First-principles data

[DFT-r2SCAN] MoCr₇ [R3̄m, #166], NM calculation: volume = 11.9 Å³ per atom